Relaxed structures from a DFT study of interstitial Mn at the perfect 60° dislocation in Si (Fd-3m)

They can include metastable forms and reference structures, such as a clean host or a free molecule. Learned potentials proposed many of the starting structures, and made any amorphous part.

The defect in the dipole's cell (MnSi576, charge +2, net moment 4.2 μB), relaxed in r2SCAN:
577
Lattice="18.2425 -18.9558 -1.0481 21.6862 18.9558 0.6063 0 0 15.3992" pbc="T T T"
Si 23.803 -0.403 -0.184
Si 25.943 0.452 -0.184
Si 17.613 -2.759 -0.067
Mn 29.97 -1.256 -0.115
Si 19.832 -16.2 0.01
Si 22.115 -15.403 0.022
Si 20.039 -6.721 0.046
Si 22.249 -5.926 0.044
Si 15.464 -3.597 0.002
Si 22.071 -3.561 -0.04
Si 24.272 -2.741 -0.023
Si 15.529 -15.403 0.063
Si 15.655 -13.06 0.135
Si 22.275 -13.035 0.07
Si 24.547 -12.272 0.11
Si 17.857 -12.24 0.087
Si 17.892 -9.883 0.105
Si 24.584 -9.88 0.105
Si 20.101 -9.083 0.079
Si 13.495 -6.836 0.143
Si 26.814 -6.659 0.115
Si 15.636 -5.95 0.082
Si 28.807 -3.377 0.079
Si 11.298 -3.176 0.139
Si 13.538 -9.154 0.173
Si 26.838 -9.081 0.164
Si 29.068 -5.787 0.17
Si 11.338 -9.885 0.342
Si 10.894 -0.928 0.328
Si 31.918 -2.56 0.409
Si 9.129 -6.142 0.479
Si 38.816 -0.425 0.514
Si 32.427 -0.246 0.482
Si 34.655 0.476 0.511
Si 6.915 -6.788 0.604
Si 9.145 -3.857 0.59
Si 35.005 2.792 0.733
Si 5.002 -2.745 0.757
Si 30.802 3.839 0.906
Si 33.025 6.764 0.88
Si 5.444 -0.409 0.968
Si 7.716 0.315 1.036
Si 1.162 0.412 0.974
Si 30.808 6.127 1.005
Si 8.405 2.625 1.132
Si 28.598 9.862 1.139
Si 29.052 0.867 1.207
Si 28.652 3.14 1.32
Si 10.843 3.296 1.34
Si 10.842 5.75 1.294
Si 26.439 6.804 1.332
Si 13.088 9.068 1.313
Si 26.401 9.126 1.305
Si 24.309 13.065 1.349
Si 17.674 5.915 1.433
Si 24.292 5.935 1.396
Si 13.094 6.641 1.358
Si 19.886 6.709 1.432
Si 19.838 9.073 1.402
Si 15.346 9.864 1.375
Si 22.05 9.876 1.377
Si 22.103 12.236 1.397
Si 15.402 12.258 1.376
Si 17.677 13.02 1.415
Si 24.472 15.417 1.421
Si 15.617 2.729 1.494
Si 22.3 2.747 1.542
Si 17.826 3.549 1.515
Si 24.451 3.584 1.478
Si 17.861 15.386 1.468
Si 20.142 16.188 1.478
Si 13.97 -0.453 1.672
Si 20.524 -0.412 1.724
Si 16.109 0.392 1.661
Si 22.702 0.406 1.734
Si 27.141 -0.307 1.77
Si 18.772 -15.398 1.948
Si 18.736 -3.568 1.876
Si 14.369 -2.803 1.92
Si 20.918 -2.76 1.867
Si 16.539 -16.233 1.974
Si 18.935 -13.037 2.003
Si 21.171 -12.239 1.996
Si 21.215 -9.871 2.005
Si 16.795 -9.097 2.035
Si 23.451 -9.084 2.021
Si 16.731 -6.744 2.009
Si 23.404 -6.706 1.982
Si 18.915 -5.928 1.964
Si 25.635 -5.89 2.022
Si 12.359 -3.909 2.044
Si 25.461 -3.51 1.956
Si 27.68 -2.633 2.013
Si 14.582 -12.26 2.068
Si 14.611 -9.924 2.095
Si 27.972 -9.914 2.108
Si 30.227 -6.603 2.132
Si 12.434 -6.191 2.119
Si 32.53 -5.883 2.248
Si 10.236 -9.166 2.304
Si 31.23 0.707 2.283
Si 10.229 -6.866 2.366
Si 32.745 -3.505 2.372
Si 35.06 -2.763 2.378
Si 8.13 -2.948 2.547
Si 35.541 -0.425 2.455
Si 37.804 0.385 2.463
Si 5.869 -5.966 2.551
Si 5.946 -3.64 2.652
Si 33.973 3.621 2.677
Si 10.847 -0.895 2.772
Si 31.765 2.946 2.773
Si 34.06 5.95 2.779
Si 2.204 -0.398 2.901
Si 4.489 0.406 2.937
Si 8.571 -0.666 2.957
Si 4.961 2.744 2.995
Si 29.715 6.823 2.979
Si 29.697 9.126 3.037
Si 7.305 3.469 3.059
Si 7.422 5.861 3.092
Si 27.554 6.026 3.233
Si 9.71 6.605 3.196
Si 11.962 9.913 3.215
Si 25.312 9.927 3.224
Si 12.147 2.63 3.32
Si 14.284 5.883 3.304
Si 16.519 6.694 3.345
Si 23.188 6.726 3.32
Si 16.484 9.074 3.31
Si 23.137 9.08 3.295
Si 18.723 9.859 3.327
Si 18.782 12.227 3.339
Si 25.35 12.255 3.26
Si 21.023 13.028 3.332
Si 25.548 2.791 3.419
Si 14.393 3.499 3.382
Si 21.17 3.558 3.448
Si 27.648 3.693 3.359
Si 21.003 5.917 3.363
Si 21.21 15.388 3.395
Si 23.45 16.219 3.374
Si 12.687 0.311 3.5
Si 18.986 2.75 3.461
Si 17.212 -0.42 3.628
Si 19.376 0.403 3.622
Si 23.901 -0.394 3.684
Si 26.068 0.485 3.702
Si 15.475 -3.6 3.847
Si 22.071 -3.558 3.819
Si 17.622 -2.764 3.791
Si 19.835 -16.196 3.863
Si 15.478 -15.43 3.903
Si 22.114 -15.393 3.872
Si 22.276 -13.027 3.92
Si 17.844 -12.252 3.935
Si 20.098 -9.087 3.928
Si 20.04 -6.722 3.894
Si 15.636 -5.955 3.938
Si 22.251 -5.924 3.895
Si 11.219 -2.996 3.85
Si 24.276 -2.743 3.85
Si 15.635 -13.076 3.974
Si 24.548 -12.264 3.958
Si 17.887 -9.891 3.954
Si 24.59 -9.872 3.954
Si 26.846 -9.073 4.013
Si 13.509 -6.873 4.048
Si 26.83 -6.649 3.967
Si 29.082 -5.762 4.029
Si 29.068 -3.317 3.962
Si 13.543 -9.183 4.053
Si 11.337 -9.904 4.199
Si 31.511 -2.639 4.204
Si 32.093 -0.313 4.229
Si 9.138 -6.097 4.316
Si 34.43 0.413 4.334
Si 6.925 -6.761 4.446
Si 9.138 -3.799 4.414
Si 38.832 -0.429 4.376
Si 5.027 -2.748 4.624
Si 34.937 2.737 4.569
Si 33.017 6.744 4.739
Si 1.154 0.419 4.822
Si 30.804 3.784 4.778
Si 5.546 -0.422 4.859
Si 30.804 6.082 4.866
Si 7.887 0.293 4.975
Si 8.438 2.63 4.993
Si 28.601 9.887 4.984
Si 10.848 5.755 5.148
Si 26.428 6.842 5.124
Si 26.398 9.155 5.123
Si 10.858 3.304 5.199
Si 24.294 5.94 5.24
Si 13.097 6.644 5.208
Si 13.088 9.07 5.163
Si 15.347 9.861 5.228
Si 22.051 9.876 5.228
Si 22.105 12.237 5.25
Si 15.4 12.252 5.231
Si 24.315 13.06 5.21
Si 15.606 2.73 5.341
Si 28.721 2.968 5.318
Si 24.443 3.586 5.332
Si 17.67 5.912 5.285
Si 19.884 6.707 5.285
Si 19.838 9.072 5.254
Si 17.678 13.016 5.267
Si 17.886 15.38 5.34
Si 24.487 15.415 5.286
Si 20.156 16.185 5.338
Si 22.294 2.753 5.385
Si 17.822 3.544 5.365
Si 13.836 -0.498 5.494
Si 16.003 0.381 5.495
Si 20.536 -0.413 5.557
Si 22.7 0.411 5.552
Si 18.738 -3.572 5.732
Si 20.918 -2.761 5.72
Si 27.24 -0.325 5.682
Si 16.516 -16.233 5.814
Si 18.758 -15.402 5.795
Si 21.168 -12.241 5.847
Si 23.408 -6.705 5.833
Si 18.922 -5.93 5.815
Si 12.284 -3.74 5.806
Si 25.526 -3.51 5.789
Si 14.368 -2.806 5.757
Si 27.779 -2.643 5.847
Si 18.929 -13.041 5.853
Si 14.596 -12.276 5.923
Si 21.215 -9.872 5.855
Si 16.799 -9.096 5.886
Si 23.453 -9.085 5.871
Si 16.739 -6.742 5.859
Si 12.385 -6.063 5.935
Si 25.643 -5.891 5.871
Si 14.628 -9.95 5.955
Si 27.974 -9.912 5.958
Si 30.228 -6.609 5.982
Si 10.239 -9.145 6.145
Si 32.519 -5.871 6.093
Si 32.646 -3.481 6.137
Si 10.22 -6.843 6.206
Si 34.999 -2.757 6.194
Si 31.376 0.652 6.232
Si 35.48 -0.422 6.256
Si 37.766 0.385 6.29
Si 5.887 -5.963 6.407
Si 8.194 -2.949 6.42
Si 29.094 0.869 6.403
Si 5.993 -3.632 6.515
Si 34.004 3.624 6.537
Si 31.819 2.933 6.638
Si 34.076 5.949 6.632
Si 2.186 -0.395 6.733
Si 4.451 0.418 6.748
Si 4.961 2.75 6.838
Si 29.708 6.846 6.816
Si 8.775 -0.724 6.914
Si 7.305 3.484 6.9
Si 7.421 5.87 6.937
Si 29.701 9.145 6.877
Si 9.71 6.611 7.045
Si 27.572 3.884 7.122
Si 27.504 6.166 7.054
Si 23.144 9.082 7.145
Si 11.962 9.912 7.068
Si 25.33 9.901 7.082
Si 25.369 12.24 7.114
Si 12.15 2.599 7.179
Si 14.39 3.49 7.236
Si 14.28 5.876 7.156
Si 21.011 5.916 7.213
Si 16.515 6.69 7.196
Si 23.197 6.729 7.168
Si 16.481 9.07 7.162
Si 18.72 9.856 7.178
Si 18.777 12.223 7.191
Si 21.018 13.024 7.184
Si 23.44 16.222 7.221
Si 18.987 2.75 7.31
Si 25.557 2.789 7.254
Si 21.173 3.556 7.299
Si 21.208 15.383 7.251
Si 17.207 -0.415 7.442
Si 12.751 0.286 7.423
Si 23.812 -0.404 7.515
Si 19.384 0.403 7.45
Si 25.952 0.44 7.507
Si 17.605 -2.758 7.631
Si 19.831 -16.201 7.71
Si 22.115 -15.401 7.721
Si 20.041 -6.723 7.746
Si 22.252 -5.926 7.743
Si 15.459 -3.597 7.701
Si 22.09 -3.561 7.659
Si 24.301 -2.74 7.677
Si 15.488 -15.433 7.764
Si 15.639 -13.082 7.834
Si 22.277 -13.032 7.77
Si 17.844 -12.251 7.787
Si 24.55 -12.268 7.81
Si 17.888 -9.891 7.804
Si 24.592 -9.873 7.806
Si 20.099 -9.087 7.779
Si 13.495 -6.834 7.842
Si 26.838 -6.646 7.817
Si 15.635 -5.949 7.781
Si 29.089 -3.304 7.834
Si 11.298 -3.176 7.838
Si 13.539 -9.152 7.872
Si 26.848 -9.072 7.864
Si 29.092 -5.756 7.882
Si 11.34 -9.882 8.042
Si 10.895 -0.928 8.028
Si 31.538 -2.636 8.06
Si 9.129 -6.141 8.179
Si 38.809 -0.426 8.215
Si 32.238 -0.331 8.151
Si 34.512 0.397 8.217
Si 6.916 -6.789 8.306
Si 9.145 -3.856 8.29
Si 34.956 2.731 8.427
Si 5.009 -2.747 8.457
Si 30.796 3.84 8.593
Si 33.026 6.769 8.578
Si 5.449 -0.41 8.668
Si 7.719 0.314 8.736
Si 1.158 0.411 8.674
Si 30.812 6.124 8.701
Si 8.406 2.624 8.832
Si 28.599 9.861 8.841
Si 29.044 0.904 8.85
Si 28.642 3.153 9.024
Si 10.843 3.296 9.04
Si 10.842 5.75 8.994
Si 26.437 6.812 9.03
Si 13.087 9.066 9.013
Si 26.4 9.13 9.006
Si 24.312 13.061 9.048
Si 17.674 5.915 9.133
Si 24.292 5.936 9.094
Si 13.094 6.64 9.058
Si 19.887 6.709 9.131
Si 19.839 9.071 9.101
Si 15.343 9.865 9.076
Si 22.051 9.874 9.076
Si 22.105 12.233 9.096
Si 15.393 12.26 9.076
Si 17.669 13.021 9.115
Si 24.481 15.413 9.121
Si 15.617 2.73 9.193
Si 22.3 2.749 9.238
Si 17.826 3.549 9.214
Si 24.452 3.584 9.168
Si 17.841 15.389 9.168
Si 20.13 16.187 9.178
Si 13.97 -0.452 9.371
Si 20.522 -0.411 9.42
Si 16.108 0.393 9.36
Si 22.699 0.407 9.426
Si 27.176 -0.296 9.453
Si 18.764 -15.4 9.645
Si 18.73 -3.569 9.568
Si 25.525 -3.499 9.634
Si 14.366 -2.803 9.62
Si 20.91 -2.76 9.551
Si 16.528 -16.238 9.668
Si 18.932 -13.039 9.701
Si 21.17 -12.238 9.695
Si 21.217 -9.87 9.703
Si 16.793 -9.099 9.733
Si 23.454 -9.08 9.719
Si 16.729 -6.746 9.707
Si 23.411 -6.701 9.68
Si 18.913 -5.929 9.661
Si 25.645 -5.883 9.716
Si 12.357 -3.909 9.745
Si 27.772 -2.61 9.694
Si 14.578 -12.263 9.765
Si 14.61 -9.927 9.793
Si 27.973 -9.917 9.808
Si 30.226 -6.615 9.833
Si 12.433 -6.191 9.819
Si 32.518 -5.878 9.95
Si 10.236 -9.165 10.003
Si 32.64 -3.492 9.997
Si 31.169 0.707 9.967
Si 10.228 -6.865 10.066
Si 34.996 -2.761 10.054
Si 35.512 -0.432 10.137
Si 8.132 -2.949 10.249
Si 37.782 0.381 10.156
Si 5.869 -5.967 10.252
Si 5.949 -3.641 10.354
Si 33.963 3.614 10.366
Si 10.849 -0.895 10.473
Si 31.762 2.927 10.452
Si 34.058 5.943 10.473
Si 2.209 -0.399 10.595
Si 4.492 0.406 10.634
Si 8.572 -0.666 10.658
Si 4.963 2.744 10.693
Si 29.717 6.818 10.676
Si 29.699 9.123 10.739
Si 7.306 3.469 10.758
Si 7.423 5.86 10.791
Si 27.55 6.045 10.939
Si 9.71 6.604 10.895
Si 11.961 9.907 10.919
Si 25.312 9.928 10.926
Si 12.148 2.63 11.02
Si 27.636 3.717 11.045
Si 14.284 5.882 11.004
Si 16.519 6.695 11.045
Si 23.188 6.726 11.018
Si 16.483 9.075 11.009
Si 23.138 9.08 10.995
Si 18.723 9.858 11.025
Si 18.781 12.226 11.034
Si 25.351 12.255 10.961
Si 21.022 13.026 11.029
Si 25.544 2.799 11.113
Si 14.393 3.499 11.083
Si 21.169 3.558 11.145
Si 21.003 5.916 11.063
Si 21.216 15.386 11.084
Si 23.455 16.218 11.068
Si 12.688 0.311 11.201
Si 18.985 2.75 11.16
Si 17.212 -0.421 11.326
Si 19.376 0.402 11.319
Si 23.898 -0.389 11.373
Si 26.064 0.493 11.367
Si 15.475 -3.601 11.545
Si 22.06 -3.56 11.492
Si 17.621 -2.765 11.487
Si 24.261 -2.741 11.499
Si 19.836 -16.196 11.557
Si 15.475 -15.431 11.6
Si 22.114 -15.393 11.568
Si 22.276 -13.027 11.618
Si 17.843 -12.253 11.634
Si 20.096 -9.088 11.626
Si 20.037 -6.723 11.59
Si 15.635 -5.956 11.636
Si 22.248 -5.925 11.588
Si 11.22 -2.996 11.553
Si 15.633 -13.077 11.671
Si 24.548 -12.264 11.656
Si 17.885 -9.892 11.652
Si 24.59 -9.872 11.653
Si 26.845 -9.074 11.712
Si 13.508 -6.876 11.747
Si 26.828 -6.65 11.664
Si 29.08 -5.761 11.726
Si 29.052 -3.314 11.686
Si 13.542 -9.186 11.75
Si 11.335 -9.908 11.897
Si 31.503 -2.637 11.912
Si 32.074 -0.306 11.907
Si 9.138 -6.097 12.017
Si 34.422 0.414 12.026
Si 6.926 -6.761 12.147
Si 9.138 -3.799 12.116
Si 38.835 -0.431 12.058
Si 5.026 -2.747 12.323
Si 34.932 2.736 12.259
Si 33.015 6.739 12.434
Si 1.156 0.418 12.513
Si 30.819 3.768 12.464
Si 5.546 -0.422 12.558
Si 30.802 6.072 12.566
Si 7.887 0.293 12.674
Si 8.438 2.63 12.693
Si 28.601 9.886 12.684
Si 10.848 5.754 12.848
Si 26.425 6.848 12.83
Si 26.397 9.16 12.829
Si 10.858 3.304 12.899
Si 24.292 5.943 12.94
Si 13.098 6.642 12.91
Si 13.089 9.068 12.863
Si 15.346 9.864 12.927
Si 22.05 9.876 12.927
Si 22.104 12.236 12.948
Si 15.399 12.257 12.926
Si 24.315 13.06 12.91
Si 15.606 2.729 13.041
Si 28.723 2.994 12.999
Si 24.439 3.589 13.026
Si 17.671 5.911 12.984
Si 19.885 6.706 12.984
Si 19.838 9.072 12.952
Si 17.677 13.015 12.962
Si 17.881 15.379 12.998
Si 24.487 15.415 12.984
Si 20.154 16.184 13.016
Si 22.291 2.753 13.084
Si 17.822 3.543 13.064
Si 13.838 -0.499 13.194
Si 16.004 0.38 13.195
Si 22.7 0.411 13.247
Si 20.536 -0.413 13.254
Si 18.74 -3.572 13.426
Si 25.426 -3.523 13.449
Si 20.921 -2.761 13.408
Si 27.194 -0.32 13.369
Si 16.526 -16.229 13.506
Si 18.765 -15.401 13.49
Si 18.93 -13.04 13.55
Si 21.168 -12.242 13.545
Si 23.396 -6.712 13.529
Si 18.922 -5.93 13.512
Si 12.286 -3.741 13.507
Si 14.371 -2.808 13.457
Si 27.636 -2.662 13.495
Si 14.595 -12.279 13.621
Si 21.211 -9.875 13.553
Si 16.798 -9.097 13.584
Si 23.448 -9.09 13.569
Si 16.739 -6.742 13.558
Si 12.385 -6.066 13.635
Si 25.626 -5.899 13.562
Si 14.626 -9.952 13.653
Si 27.973 -9.91 13.658
Si 30.231 -6.604 13.674
Si 10.239 -9.149 13.844
Si 32.529 -5.866 13.797
Si 32.727 -3.477 13.798
Si 10.22 -6.846 13.905
Si 35.054 -2.756 13.874
Si 35.512 -0.416 13.93
Si 31.403 0.648 13.937
Si 37.79 0.387 13.978
Si 5.886 -5.961 14.107
Si 8.191 -2.949 14.121
Si 29.068 0.877 14.089
Si 5.99 -3.631 14.216
Si 34.009 3.619 14.233
Si 34.07 5.948 14.329
Si 2.183 -0.394 14.429
Si 4.449 0.418 14.445
Si 31.813 2.942 14.35
Si 4.96 2.75 14.535
Si 29.709 6.84 14.515
Si 8.773 -0.723 14.615
Si 7.304 3.484 14.599
Si 7.421 5.871 14.636
Si 29.701 9.142 14.577
Si 9.71 6.612 14.744
Si 27.57 3.867 14.823
Si 27.506 6.157 14.754
Si 23.143 9.083 14.846
Si 11.964 9.914 14.768
Si 25.328 9.905 14.785
Si 25.367 12.243 14.816
Si 12.15 2.599 14.879
Si 14.39 3.489 14.936
Si 14.281 5.875 14.857
Si 21.011 5.915 14.914
Si 16.516 6.69 14.896
Si 23.196 6.729 14.87
Si 16.481 9.07 14.859
Si 18.72 9.856 14.876
Si 18.779 12.224 14.886
Si 21.018 13.024 14.881
Si 21.201 15.384 14.939
Si 23.435 16.223 14.915
Si 18.988 2.749 15.01
Si 25.544 2.794 14.954
Si 21.173 3.555 15
Si 17.21 -0.417 15.142
Si 12.751 0.285 15.123
Si 19.387 0.401 15.151
